DFT (r2SCAN) predicts that an O atom (bonded to 1 In, 1 Ga and 1 Zn; 3.06 Å from the defect) at an O vacancy (charge +2; the missing O was bonded to 1 In, 1 Ga and 1 Zn; nearest metals Ga at 1.8 Å, Zn at 1.8 Å, In at 2.2 Å, Zn at 2.8 Å and Zn at 3.3 Å) in low-density amorphous InGaZnO4 (5.53 g/cm³) (remark: not checked against measurements; a learned potential made the glass; without the cell's charged background, about 0.2 eV higher per unit of positive charge; with the core hole its sign may differ) has an initial-state chemical shift of the O 1s binding energy from its mean in the defect-free film of -0.41 eV and an initial-state oxygen 1s core-electron binding energy minus that of the same atom without the defect of 0.08 eV.